First-principles data

A neutral Zn-on-Si antisite in CdZnSiO4 (I212121) (28-atom cell, from the pure elements) was studied in MACE-MPA-0 (machine-learned potential), where its formation energy equals 7.75 eV. Substitutional antimony on the tungsten site in Mo$_{3}$WSe$_{2}$Te$_{6}$ (#156) (1 in 4) was studied in PET-OMat-S (machine-learned potential) (remark: doubtful: it includes the strain energy of another functional's geometry), where its substitution energy equals 2.77 eV. Within SevenNet-0 (machine-learned potential), a neutral tellurium-on-germanium antisite in a sheet of GaGeTe (gallium germanium telluride) (24-atom cell, from the pure elements) is found to have a formation energy of 0.19 eV. PtCu2 (Immm) was studied in PBE, where its density of states within about 0.4 eV of the Fermi level equals 0.481 states/eV per atom. Within HSE06@PBE, a (11-20)-oriented surface of LaYO$_{3}$ (lanthanum yttriate) (#156) (7.6 Å film) is found to have an electron affinity of 1.10 eV. Within PBE, a (101)-oriented surface of IrCoSi$_{4}$ (#123) (9.6 Å film) is found to have a mean distance to the nearest neighbour of 2.329 Å, a distance between the film's outermost nuclei of 7.863 Å and a shortest distance between two atoms of 2.272 Å. Within PET-OMat-S (machine-learned potential), a (110)-oriented surface of L21 Fe$_{2}$MnSi (5.8 Å film) is found to have a surface energy of 2.25 J/m2. Substitutional arsenic on the silicon site (next to 2 Si, 4 Ti and 2 Zr) in ordered Zr$_{0.25}$Ti$_{0.75}$Si$_{2}$ (#38) (1 in 24) was studied in r2SCAN, where its density of states within about 0.4 eV of the Fermi level equals 0.301 states/eV per atom. Within PBE, Ni4MnCu3 (I4/mmm) (remark: doubtful) is found to have a density of states within about 0.4 eV of the Fermi level of 0.900 states/eV per atom and a spin polarisation near the Fermi level of -18.83 %. Within PBEsol, a (110)-oriented surface of thortveitite-type dimagnesium diphosphate (5.0 Å film) is found to have an electron affinity of 2.70 eV. Within LAK, NiPt$_{4}$Mo$_{2}$Si$_{5}$ (#6) is found to have a calculated band gap of 0.00 eV. Au substituting for Pd in PtPdSi (F-43m) (1 in 8) was studied in r2SCAN, where its lattice constant a equals 5.712 Å, its mean distance from the doped site to its 4 nearest neighbours equals 2.524 Å and its change in volume per atom equals 1.042 %. Li$_{8}$SiGeO$_{8}$ (#38) was studied in PBEsol (remark: doubtful), where its hole mass (harmonic mean over directions) equals 2.853 m_e. A (11-20)-oriented surface of O3-potassium chromium disulfide (7.2 Å film) was studied in LDA, where its ionization energy equals 3.37 eV. Within optB88-vdW, a two-dimensional crystal of ScGe$_{2}$SbS$_{5}$ (#156) (1 layer) (remark: doubtful) is found to have an ionization energy of 6.48 eV. A (001)-oriented surface of ordered Sn$_{0.5}$Ge$_{0.5}$ (#51) (6.2 Å film, hydrogen-capped) was studied in PBE, where its ionization energy equals 4.90 eV.